Computed values

[PET-OMat-S (machine-learned potential)] Zn4TeO3 [P-43m]: ΔH_mix relative to ZnTe (F-43m) and ZnO (F-43m) = 249.1 meV per atom